monoclinic LuYSnI2 (lutetium yttrium tin iodide) (P2/m); hybrid DFT (HSE06); calculated smallest valence-to-conduction band separation at the same k-point 0.33 eV
trigonal ordered Ba0.5Sr0.25Ca0.25O (P-3m1); HSEsol; calculated smallest valence-to-conduction band separation at the same k-point 4.38 eV; ρ 5.61 g cm⁻³; E_hull (compound itself excluded from the hull) 46 meV atom⁻¹